Simulation summary

| Compound | Space group | Case | Method | Remark | Conduction-band effective mass [m_0] |
|---|---|---|---|---|---|
| O6PbSrTiZr | Pmm2 | ε_[001] = +1.5%, uniaxial | SCAN | doubtful | 0.91 |
| Al2GaInS6 | Pm | - | PBE+D3(BJ) | - | 0.38 |
| Br2HKMg | Pmmm | - | PBEsol | - | 0.37 |
| AlNbO6Pb2 | P4/mmm | (001)-plane biaxial strain: +1.5% | LDA | doubtful | 0.41 |
| GeS4Si | P2_1 | - | PBE+D3 | - | 1.26 |
| TiSiO4 | F-43m | at 6 GPa | BLYP | - | 3.44 |
| 4H-GeC | P63mc | +2% biaxial strain in the (0001) plane | GFN1-xTB (tight binding) | - | 0.32 |
| BiNaSSe | I4_1md | ε_biax = -1.5% in the (110) plane, all other strains zero | PBE | doubtful: the k-points may have missed a band edge, or a crossing of bands | 0.13 |
| HfPtS4 | P2/m | +1.6% uniaxial strain along [001], other dimensions held | PBE+D3(BJ) | - | 0.45 |
| GeN8Sn5 | Pm | - | PBE | doubtful: the gap is so narrow that the bands may be inverted | 0.11 |
| O6Sn2TiZr | R3m | - | SCAN | doubtful | 1.49 |
| Hf2KO6Sc | Amm2 | pressurized to 10 GPa | GLLB-SC | - | 2.26 |